| Compound | System | Functional | Remark | Change in standard Gibbs free energy at 25 °C [kJ mol⁻¹] |
|---|---|---|---|---|
| aqueous conversion of [WO(C4H4O5)(OH)2] (distorted octahedral, singlet, ligand bound by 1 alcohol O and 2 carboxyl O, protonated at carboxyl O) to [WO(C4H4O5)(OH)2(H2O)] (octahedral, singlet, ligand bound by 1 alcohol O and 1 carboxyl O, protonated at carboxyl O) | balanced by liquid water; ligand, in any protonation state: L-malate | LC-ωPBE-D3(BJ)/SMD//B3LYP-D4 with no outer waters | not checked against measurements | 9.1 |